Simulation summary

[rev-vdW-DF2//r2SCAN+rVV10] hydroxylated monoclinic ZrO2(-111), with 4.5 bridging OH per nm², carrying the product of Ru(dmbd)(CO)3 → Ru(dmbd)(CO)2* + CO, H2 adsorbed, surface cell area 1.33 nm² (remark: not checked against measurements): non-dissociative adsorption energy (negative if bound) = -0.16 eV